Simulation summary

MoMn4B5 [P-1] by r2SCAN → E_f -0.43 eV atom⁻¹
BiZnO2I [Amm2] by r2SCAN+rVV10 → volume 19.4 Å³/atom
Sc3In3Sn4 [Amm2] by r2SCAN → incompressibility 67 GPa
BaTiTeO6 [P312] by PBE → E_f -2.23 eV atom⁻¹
Ti2VCo [Fm-3m] by r2SCAN → E_f -0.16 eV atom⁻¹
ReTcTe4 [P-1] by r2SCAN+rVV10 → density 8.56 g/cm3, E_coh per atom 4.31 eV atom⁻¹
CoF2·2H2O [Imm2] by r2SCAN+U+rVV10 → maximum magnetic moment on an individual atom 2.61 Bohr magnetons, magnetisation μ0M 0.00 T, energy gain of the FM state over the most stable alternative spin configuration -29 meV per magnetic atom
scheelite-type KReO4 by HSE06 → calculated direct band gap 5.67 eV